Computed values

Al(111) with 5.4 Cl per nm² on its terrace, etch step *AlCl2 + *Cl → AlCl3(g) (the Al is an adatom, and takes Cl from the terrace), 1.10 nm² cell | transition-state theory on RPBE//r2SCAN+rVV10 (remark: not checked against measurements; the products lie above the transition state) | log10 of the rate constant for crossing the barrier (in s⁻¹) at 25 °C 10.2 | log10 of the rate constant for crossing the barrier (in s⁻¹) at 250 °C 11.1 | log10 of the rate constant for crossing the barrier (in s⁻¹) at 600 °C 11.6
hexagonal gallium mononitride (GaN) (space group P63mc), B4 structure, biaxial tension with ε_xx = ε_yy and σ_zz = 0, z ⊥ (11-20) | r2SCAN (remark: past the first instability in r2SCAN) | change in volume when biaxially strained by 14% 24.8 % | change in volume when biaxially strained by 16% 29.3 % | change in volume when biaxially strained by 18% 33.9 %
amorphous SiO2 (low density), reaction Si-O + HF → Si-F + H-O of one molecule with one Si-O bond, attack at the Si of one SiO4 unit, 1.62 Å bond taken as typical, leaving O shared by 2 Si with a bridging angle of 125° | rev-vdW-DF2 on r2SCAN+rVV10 geometries (remark: barely checked against measurements; the glass is a bond-switching model; probably about 0.2 eV too low, to judge by coupled cluster on molecules; the attacked bond doesn't fully break) | TS energy (relative to the isolated molecule and bare glass) 0.92 eV | activation energy relative to the molecule's lowest-energy state next to the bond 0.97 eV
gaseous MoO2Et⁻, singlet, rearranged, anion of: ethyldioxomolybdenum | ωB97X-D3(BJ) | stockholder (Hirshfeld) charge on Mo 0.58 e | Hirshfeld partial charge on each oxygen atom -0.50 e
the reaction CH2CHCH* → CH2CHC* + H* on Ir(111) | harmonic transition-state theory on r2SCAN+rVV10//rev-vdW-DF2 (remark: the same calculation in rev-vdW-DF2 missed its lab check on barriers) | log10(k_1/s⁻¹), forward step, T = 200 °C 11.2 | log10(k_1/s⁻¹), forward step, T = 300 °C 11.5 | log10(k_1/s⁻¹), forward step, T = 400 °C 11.8 | log10 of the backward rate constant in site⁻¹ s⁻¹ at 300 °C and unit coverages 8.5
gas-phase ion-pair formation e⁻ + C3F8 → n-C3F7⁺ + F⁻ + e⁻, parent molecule: octafluoropropane | B2GP-PLYP-D3(BJ)//ωB97X-D3(BJ) (remark: not checked against measurements) | thermochemical threshold at 0 K 11.01 eV
Ni in place of one Ir atom 4.4 Å below the Al/Ir-terminated IrAl(110) surface | RPBE on rescaled rev-vdW-DF2 geometries (remark: the same calculation in rev-vdW-DF2 missed its lab check on pure metals) | energy change on replacing one Ir with Ni (solid Ir and ferromagnetic solid Ni reservoirs) 0.73 eV
wurtzite AlN with B on 25% of the cation sites, with the dopants confined to every second basal plane, stress-free, Al36B12N48 cell | LDA | v_L along c at constant D 11.64 km s⁻¹
free-standing (011) slab of polar orthorhombic (Pca21) ZrO2 with 8 cation layers, polar axis along c, 3 O per surface replaced by 2 F each, per 38 Å² cell | r2SCAN+rVV10 (remark: not checked against measurements) | cation sublattice layer spacing L1–L2 (L1 at the positive face of the polarization P) 1.843 Å | cation sublattice layer spacing L2–L3 (L1 at the positive face of the polarization P) 1.908 Å | cation sublattice layer spacing L3–L4 (L1 at the positive face of the polarization P) 1.789 Å | cation sublattice layer spacing L4–L5 (L1 at the positive face of the polarization P) 1.794 Å | cation sublattice layer spacing L5–L6 (L1 at the positive face of the polarization P) 1.809 Å | cation sublattice layer spacing L6–L7 (L1 at the positive face of the polarization P) 1.839 Å
hydrogenated amorphous silicon nitride (SiN:H) with 20% H (modelled as Si44N62H26), one H2 molecule, at one cell's bottleneck, in a ring of 6 Si and 6 N atoms, centred 1.23 Å from the nearest atom of the undisturbed glass, closest contact H to H 1.65 Å, at the transition state | r2SCAN+rVV10 (remark: the glass is a bond-switching model) | highest harmonic normal-mode frequency of the gas species with the glass network fixed 4460 cm^-1 | rigid-host harmonic frequency ω of guest mode 2 (in descending order of frequency) 1080 cm^-1 | harmonic vibrational frequency of the guest's 3rd highest mode with the glass atoms frozen 640 cm^-1 | rigid-host harmonic frequency ω of guest mode 4 (in descending order of frequency) 610 cm^-1 | rigid-host harmonic frequency ω of guest mode 5 (in descending order of frequency) 420 cm^-1
a-InGaZnO4, O atom (bonded to 1 In, 1 Ga and 1 Zn; 1.87 Å from the defect) at interstitial H (charge -1; as a hydroxyl; nearest metals Ga at 2.4 Å, In at 2.6 Å, Ga at 2.7 Å, Zn at 2.8 Å and In at 3.3 Å) | r2SCAN (remark: not checked against measurements; a learned potential made the glass; it may ionize in a larger cell; metals trap two of the electrons, and in HSE06 such forms are almost never as stable as charge +1; without the cell's charged background, about 0.2 eV higher per unit of positive charge; with the core hole its sign may differ) | initial-state O 1s core-level binding energy shift relative to the O average in the defect-free film 0.15 eV | O 1s binding energy shift in the initial-state approximation, relative to the same atom without the defect 0.27 eV
amorphous Al2O3 film surface with an areal OH density of 7.2/nm², reaction [C5H7O2]* + MoOCl4 → Cl* + [C5H7O2]MoOCl3* at a full inhibitor layer of acetylacetone (enol) (bound by Hacac + OH* → C5H7O2* + H2O; 3.6 per nm²), 1.11 nm² supercell | r2SCAN+rVV10 (remark: not checked against measurements; a product has no bond to the surface, and might desorb; one patch of a glass that a learned potential made; the slab has a lower form) | ΔE, separated reactants → adsorbed products -1.19 eV
first saddle point on the reaction path for Si–N bond breaking by water with HF assistance in the water-solvated SiN_x model cluster Si(NH2)3-NH2, 3 further explicit waters, etchant at 1 mol/L, associative path; at this point: Si-O forms | ωB97M-V/SMD//B3LYP-D4 | Wiberg bond order between the central Si and the leaving N 0.83 | intrinsic atomic orbital partial charge on the central silicon atom 1.74 e | leaving N atom charge (IAO) -1.05 e | Wiberg bond order (WBO) of the forming silicon–oxygen bond 0.18
c-elemental silicon, (F_i–Pt_Si) defect complex, charge -1, atom: Si with 3 Si at 2.25 to 2.31 Å and 1 Pt at 2.41 Å, bonded to the defect's own Si | r2SCAN ΔSCF (remark: such values missed their lab check; one k-point can split like atoms by about 0.3 eV; the frozen core may make Si's shifts 10 to 20% too large) | E_B(Si 2p) − E_B(Si 2p, perfect crystal) -1.03 eV | Si 2p initial-state CLS vs. defect-free bulk -0.93 eV | final-state contribution to the Si 2p core-level shift relative to the perfect crystal -0.10 eV
reactant complex of the gas-phase abstraction Ru(EtCp)(dmpd) + CH3 → Ru(cyclo[C(CH2CH2)CHCHCHCH])(dmpd) + CH4, doublet; dmpd: 2,4-dimethylpentadienyl | ωB97X-D3(BJ) | entropy change from the isolated reactants at 298 K and 1 bar -136.5 J/(mol K) | Ru–C distance for the extra bond between the two reactants 2.08 Å | Ru-C Mayer bond order (extra bond between the reactants) 0.99 | Hirshfeld charge of the first reactant fragment 0.21 e | excess of spin-up over spin-down electrons on the first reactant's atoms 0.95
wurtzite aluminium nitride (space group P63mc), point defect C_N, charge +1, spin 1, about C1 symmetry, nucleus: Al with 3 N at 1.85 Å and 1 C at 2.15 Å, 2.15 Å from the atom with the most spin | HSE06 (remark: the isotropic part lacks core polarization) | smallest-magnitude principal component of A(²⁷Al) 3.00 MHz | intermediate-magnitude principal value of the ²⁷Al hyperfine tensor -19.8 MHz | largest-magnitude principal value of the ²⁷Al hyperfine tensor -19.9 MHz
protonation of adsorbed acac by H2O* to form Hacac* and OH* on Pt(111), Hacac: acetylacetone (enol), acac: acetylacetonate | harmonic transition-state theory on RPBE//rev-vdW-DF2 | 200 °C forward rate constant per site at unit coverages, log10(k/s⁻¹) 5.5 | 300 °C forward rate constant per site at unit coverages, log10(k/s⁻¹) 6.5 | 400 °C forward rate constant per site at unit coverages, log10(k/s⁻¹) 7.2
gas-phase dissociative ionization e⁻ + OEt → C2H5 + O⁺ + 2 e⁻, parent molecule: ethoxyl radical | r2SCAN-D4//ωB97X-D3(BJ) (remark: not checked against measurements; a structure keeps a stray imaginary mode) | thermochemical threshold at 0 K 17.67 eV
one antimony atom on an unsupported 1H-phase MoS2 monolayer with one sulfur vacancy on the upper side, adsorption from the upper side, relaxed | r2SCAN+rVV10 | electrons lost by Sb according to Bader charge analysis 0.19 e | Sb magnetic moment (Hirshfeld) 0.21 Bohr magnetons | total spin magnetic moment 1 Bohr magnetons | shortest Sb–Mo distance d_min 2.77 Å
B2H6 on TiN(111) with θ(O) = 1 ML in the next N lattice positions and θ(H) = 1/3 ML on top of the O, molecularly adsorbed at 1.08 per nm² | r2SCAN+rVV10 (remark: an idealized termination) | minimum non-bonding separation of adsorbate H from surface Ti 3.12 Å | largest Δd(B-H) on adsorption 0.006 Å
Zn substituting for Sc at the Σ5 (210)[001] symmetric tilt grain boundary in L1_2-Al3Sc, A = 1.12 nm² per solute | RPBE (remark: not checked against measurements; the solute relaxes over 1 Å off that site) | lowest segregation energy, referenced to a substitutional site in bulk Al3Sc (negative values favour segregation) -0.74 eV
RhAl (space group Pm-3m), Co on Al's site at the antiphase boundary on (110), with a shift of 1/2[1-11], after sliding sideways from the ideal structure | r2SCAN | local magnetic moment on Co in the site adjacent to the fault plane 2.16 Bohr magnetons | magnetic moment of the cobalt atom at a site remote from the fault plane 2.07 Bohr magnetons
gas-phase dissociative ionization e⁻ + MoCl(PMe3) → Mo(PMe3)⁺ + Cl + 2 e⁻ | ωB97M-V//ωB97X-D3(BJ) (remark: not checked against measurements) | thermochemical threshold at 0 K 9.92 eV
gaseous NiOI, name: iodooxonickel | r2SCAN-D4//ωB97X-D3(BJ) (remark: not checked against measurements; probably a little low, as the bonds to iodine come out too short) | vertical electron affinity EA_v 3.24 eV | vertical electron detachment energy of the anion 3.30 eV